Crystal  System  Method  Remark  Result
bare GaAs(110)  Sn atom (bonded to 3 N, and to As of the surface) of intact adsorbed Sn(NMe2)4, coverage 0.74 per nm²  HSE06 ΔSCF on r2SCAN+rVV10 geometries  not checked against measurements; partly dissociated, with a bond stretched by over 18%  Sn 3d5/2 CLS relative to Sn with 4 N neighbors in gaseous Sn(N(CH3)2)4 -0.45 eV
clean (0001) surface of cobalt  Sn atom (bonded to 3 Co of the surface) of reacted SnCl4 (split into Sn (on Co) and 4 × Cl (on Co)), surface concentration Γ = 1.19 nm⁻²  RPBE ΔSCF on r2SCAN+rVV10 geometries  not checked against measurements; other products may be lower  XPS chemical shift of Sn 3d5/2 vs. Sn bonded to 4 Cl in SnCl4(g) (adsorbate-free surface work function added) -5.14 eV
hydroxyl-covered wurtzite-type ZnO(0001) bearing 5.6 bridge-bonded OH groups per square nanometer  Sn atom (in ClHOSn; bonded to O and Cl, and to 2 O of the surface) of the adsorbed product of the step O-SnCl3* + H2O → O-SnCl2(OH)* + HCl (earlier: SnCl4 binds at O-H and loses Cl as HCl), surface concentration Γ = 0.92 nm⁻²  r2SCAN ΔSCF on r2SCAN+rVV10 geometries  not checked against measurements; the slab has an unscreened polarization field; the product may have lower forms; less sure, as electrons probably drifted into a level that the hole pulls down  ΔBE(Sn 3d5/2) vs. gas-phase SnCl4 (reference Sn bonded to 4 Cl) -4.98 eV; Sn 3d5/2 core-level shift minus its initial-state part, relative to Sn bonded to 4 Cl in gas-phase SnCl4 -1.19 eV
silicon (100) surface (2×1) whose dimers each carry one hydrogen atom and one OH group, with all the groups on the same side of the row  Sn atom (bonded to 4 Cl, and to O of the surface) of intact adsorbed SnCl4, surface concentration Γ = 0.85 nm⁻²  PBEsol ΔSCF on r2SCAN+rVV10 geometries  not checked against measurements; the surface is metastable, as it has a lower form; at best metastable, as a reacted form is lower; less sure, as electrons probably drifted into a level that the hole pulls down  ΔBE(Sn 3d5/2) vs. gas-phase SnCl4 (reference Sn bonded to 4 Cl) -3.12 eV
bare InP(110) surface  Sn atom (in C6H18N3Sn; bonded to 3 N) of reacted Sn(NMe2)4 (split into C6H18N3Sn (on In) and C2H6N (on P)), surface concentration Γ = 0.68 nm⁻²  r2SCAN ΔSCF on r2SCAN+rVV10 geometries  not checked against measurements; other products may be lower  Sn 3d5/2 CLS relative to Sn with 4 N neighbors in gaseous Sn(N(CH3)2)4 -0.93 eV; initial-state part of the Sn 3d5/2 shift (relative to Sn bonded to 4 N in gaseous Sn(NMe2)4) 0.33 eV; final-state (screening) part of the Sn 3d5/2 shift (relative to Sn bonded to 4 N in gaseous Sn(NMe2)4) -1.26 eV
hydroxylated rutile SnO2(110) slab, 4.7 terminal OH and 4.7 μ-OH per nm²  surface Sn atom (bonded to 5 O, and to O of the adsorbate; 1.9 Å below the adsorbate-free surface's top heavy atom) beside the adsorbed product of the step OH* + AcOH → OAc* + H2O, surface concentration Γ = 0.78 nm⁻²  PBEsol ΔSCF on r2SCAN+rVV10 geometries  its lab check passed, but had no case like this; the product may have lower forms  Sn 3d5/2 relative binding energy (substrate line set to zero) 0.23 eV